First-principles data

* Sc2Cu2Zn3 (space group C2/m), (001) surface, ending in Zn over Sc: r2SCAN meta-GGA surface energy σ 1.51 J/m²
* Ir2YB2 (010) (space group Fddd), B-terminated, with YIr2 beneath: r2SCAN meta-GGA surface energy σ 1.95 J/m²
* beta-SnF2 (space group P212121), (101) surface, ending in Sn over F: r2SCAN meta-GGA surface energy σ 0.12 J/m²
* Al2(SeO3)3 (space group P63/m), (10-10) surface, ending in O over Se and 2 O: r2SCAN meta-GGA surface energy σ 0.51 J/m²
* MnSnF6 (space group R-3), (01-12) surface, ending in F over 2 F: r2SCAN+U surface energy σ 0.39 J/m²
* HfRb2F6 (01-11) (space group P-3m1), terminated by 2 F, with F beneath: r2SCAN meta-GGA surface energy σ 0.20 J/m²
* Y3SbTe2 (space group Immm), (011) surface, ending in half a plane of Y over Te, Y and Sb: r2SCAN+rVV10 surface energy σ 1.01 J/m²
* LaPd6Bi (space group P4/mmm), (112) surface, ending in LaPd6Bi over LaPd6Bi: r2SCAN meta-GGA surface energy σ 1.02 J/m²
* RbSm3F10 (space group Fm-3m), (111) surface, ending in 3 F over 3 F and RbSm3: r2SCAN meta-GGA surface energy σ 0.43 J/m²
* La2Ba2Se5 (100) (space group Cmce), Ba-terminated, with 2 Se beneath: r2SCAN+rVV10 surface energy σ 0.59 J/m²
* Ge5Se6 (space group C2/m), (10-1) surface, ending in Ge5Se6 over Ge5Se6: r2SCAN meta-GGA surface energy σ 0.14 J/m²
* PtLi2 (11-20) (space group P6/mmm), PtLi2-terminated, with PtLi2 beneath: r2SCAN meta-GGA surface energy σ 0.95 J/m²